Formula  Case  Theory  Remark  Result
amorphous HfO₂ with 6.7 OH/nm²  reaction O-H* + HfCl4 → O-HfCl3* + HCl at a full inhibitor layer of CF3C2H4SH (bound by CF3C2H4SH + OH* → C3H4SF3* + H2O; 3.3 per nm²), 1.19 nm² cell  r2SCAN+rVV10  an unconfirmed saddle; one patch of a glass that a learned potential made  reacting H-Cl distance at the transition state 1.38 Å; reacting Hf-O distance at the transition state 1.99 Å; reacting O-H distance at the transition state 1.55 Å; reacting Hf-Cl distance at the transition state 4.07 Å
H-terminated Si₀.₅Ge₀.₅(100)-(2×1) (one H per dimer atom)  reaction Si-H* + MoF6 → Si-F* + MoHF5, 1.22 nm² cell, gas at 10 Pa  transition-state theory on optB88-vdW//r2SCAN+rVV10  r2SCAN+rVV10 missed its lab check on sticking probabilities; an electron probably moves on adsorption; one random arrangement of the alloy; the path was followed in a higher electronic state  k_B T² d ln k/dT for the reaction from the adsorbed state at 250 °C 0.97 eV; log10 of the first-order rate constant for reaction of the adsorbed species, in s⁻¹, at 250 °C 1.7
α-cristobalite SiO2(101) with 4.9 single silanols per nm²  reaction Ru(tmm)(CO)3 → Ru(tmm)(CO)2* + CO (Ru(tmm)(CO)3 = tricarbonyl(trimethylenemethane)ruthenium) at a full inhibitor layer of (dimethylamino)trimethylsilane (bound by SiMe3(NMe2) + H* → SiC3H9* + C2H7N; 2.5 per nm²), less one molecule per cell,, 1.63 nm² cell  optB88-vdW//r2SCAN+rVV10  not checked against measurements  transition-state energy referenced to the reactants at infinite separation 0.86 eV; activation barrier from the adsorbed state 1.80 eV; shift of the transition-state energy by the inhibitor, inhibited less uninhibited surface, each at its best site -0.04 eV; energy of the adsorbed products relative to the separated reactants 0.48 eV; overall reaction energy, separated reactants to separated products 0.79 eV
clean (110) facet of W  reaction Hf(MeCp)2Me2 → C14H19Hf* + H* (by C-H scission; Hf(MeCp)2Me2 = dimethylbis(methylcyclopentadienyl)hafnium) at a full inhibitor layer of acetic acid (bound by AcOH → C2H3O2* + ½ H2; 7.4 per nm²), less one molecule per cell,, 1.48 nm² cell, gas at 10 Pa  transition-state theory on optB88-vdW//r2SCAN+rVV10  not checked against measurements; its electronic state is in doubt; with estimated vibrations  k_B T² d ln k/dT for the reaction from the adsorbed state at 250 °C 2.29 eV; log10 of the first-order rate constant for reaction of the adsorbed species, in s⁻¹, at 250 °C -10.7
amorphous Al₂O₃ with 7.2 OH/nm²  reaction [C6H5N]H* + InMe3 → [C6H5N]InMe2* + CH4 (InMe3 = trimethylindium) at a full inhibitor layer of aniline (bound by aniline + OH* → C6H6N* + H2O; 4.5 per nm²), less one molecule per cell,, 1.11 nm² cell  rev-vdW-DF2//r2SCAN+rVV10  not checked against measurements; one patch of a glass that a learned potential made; the slab has a lower form  transition-state energy referenced to the reactants at infinite separation 0.51 eV; activation barrier from the adsorbed state 1.49 eV; energy of the adsorbed products relative to the separated reactants -0.74 eV; overall reaction energy, separated reactants to separated products -0.87 eV
clean (110) facet of Mo  reaction [C4H9O3P]H* + MoF6 → [C4H9O3P]MoF5* + HF at a full inhibitor layer of butylphosphonic acid (bound by BuPO3H2 → PC4H10O3* + ½ H2; 5.9 per nm²), 1.54 nm² cell, gas at 10 Pa  transition-state theory on r2SCAN+rVV10  not checked against measurements; each molecule is taken to wait as the bound ion; from a constrained structure, not a true saddle; its electronic state is in doubt; the adsorbed precursor is ionized, so this holds only at about one per cell; with estimated vibrations  k_B T² d ln k/dT for the reaction from the adsorbed state at 400 °C 4.29 eV; lg(A/s⁻¹) for the forward reaction of the adsorbed reactant, T = 400 °C 12.3; log10 of the first-order rate constant for reaction of the adsorbed species, in s⁻¹, at 400 °C -19.8
amorphous Si₂N₂O functionalized with NH₂ at 1.7/nm², OH at 3.4/nm² and NH at 3.4/nm²  reaction O-H* + Ru(PhEt)(Et-chd) → O-Ru(Et-chd)(PhEt·H)* (Ru(PhEt)(Et-chd) = (1-ethyl-1,4-cyclohexadiene)(ethylbenzene)ruthenium), 1.18 nm² cell, gas at 10 Pa  transition-state theory on optB88-vdW//r2SCAN+rVV10  r2SCAN+rVV10 missed its lab check on sticking probabilities; a higher saddle may lie on the way; a lower path may exist; an unconfirmed saddle; crowded by its periodic images; from a constrained structure, not a true saddle; its edge-sharing tetrahedra may be unusually reactive; one patch of a glass that a learned potential made; the product can fall back, so it assumes a further step that takes 1 s; the slab has a lower form; with estimated vibrations  log10 of the net rate per site in s⁻¹ at 150 °C, for this reaction in the absence of competing ones -16.0; log10 of the net rate per site in s⁻¹ at 250 °C, for this reaction in the absence of competing ones -16.0; log10 of the net rate per site in s⁻¹ at 350 °C, for this reaction in the absence of competing ones -16.1; log10 of the net rate per site in s⁻¹ at 450 °C, for this reaction in the absence of competing ones -16.1
amorphous WO3 with 4.1 OH per nm² (a model of tungsten's native oxide)  reaction Ru(chd)(CO)3 → Ru(chd)(CO)2* + CO (Ru(chd)(CO)3 = tricarbonyl(1,3-cyclohexadiene)ruthenium), 1.46 nm² cell, gas at 10 Pa  transition-state theory on optB88-vdW//r2SCAN+rVV10  r2SCAN+rVV10 missed its lab check on sticking probabilities; a lower path may exist; one patch of a glass that a learned potential made  k_B T² d ln k/dT for the reaction from the adsorbed state at 250 °C 1.58 eV; log10 of the first-order rate constant for reaction of the adsorbed species, in s⁻¹, at 250 °C -1.1; common logarithm of the rate coefficient for the reverse process (per second) at 250 °C 7.5; log10 γ (γ = reaction probability per collision) at 250 °C -11.4
amorphous Si3N4 with 4.3 NH2 and 4.3 NH per nm²  reaction [C8H17O3P]* + Ru(tmm)(CO)3 → [C8H17O3P]Ru(tmm)(CO)2* + CO (Ru(tmm)(CO)3 = tricarbonyl(trimethylenemethane)ruthenium) at a full inhibitor layer of octylphosphonic acid (bound by OctPO3H2 + NH2* → PC8H18O3* + NH3; 4.3 per nm²), 1.16 nm² cell, gas at 10 Pa  transition-state theory on r2SCAN+rVV10  not checked against measurements; a structure isn't fully relaxed; energies may be too low, as the slab itself rearranged; from a constrained structure, not a true saddle; its edge-sharing tetrahedra may be unusually reactive; one patch of a glass that a learned potential made; other bonds change too; the slab has a lower form; with estimated vibrations  lg(A/s⁻¹) for the forward reaction of the adsorbed reactant, T = 250 °C 13.5
clean (111) facet of Cu  reaction [C4H3S]* + HfCp(NMe2)3 → NMe2* + [C4H3S]Hf(C5H5)(NMe2)2* (HfCp(NMe2)3 = (cyclopentadienyl)tris(dimethylamido)hafnium) at a full inhibitor layer of thiophene (bound by thiophene → C4H3S* + ½ H2; 4.7 per nm²), less one molecule per cell,, 1.48 nm² cell  optB88-vdW//r2SCAN+rVV10  not checked against measurements; from a constrained structure, not a true saddle  transition-state energy referenced to the reactants at infinite separation 1.68 eV; activation barrier from the adsorbed state 2.59 eV
bare cobalt(0001) versus amorphous SiO₂, OH coverage 4.1 nm⁻²  initial uptake of dichlorobis(cyclopentadienyl)hafnium with no inhibitor, precursor at 10 Pa  transition-state theory on optB88-vdW//r2SCAN+rVV10 (no better than guessing on published processes)  r2SCAN+rVV10 missed its lab check on sticking probabilities; first steps on ideal surfaces, not a film's selectivity; one patch of a glass that a learned potential made; the reference surface relaxed to a lower form; the slab has a lower form; this approach missed its lab check on selectivity; uptake on Co(0001) may be too high; uptake on SiO2 may be too low  log10 of the uptake rate ratio of Co(0001) to SiO₂ at 250 °C 2.2; log10 of the uptake rate ratio of Co(0001) to SiO₂ at 350 °C 2.8
clean (0001) facet of Ru  tricarbonyl(trimethylenemethane)ruthenium adsorbed on a full inhibitor layer of acetone (bound by acetone → C3H5O* + ½ H2; 4.4 per nm²), 1.57 nm² cell, gas at 10 Pa  transition-state theory on r2SCAN+rVV10  not checked against measurements; it binds more strongly between the inhibitors; rates may be too high at low temperature; with estimated vibrations  log10 θ_eq of the intact molecule at 250 °C, neglecting reactions -7.5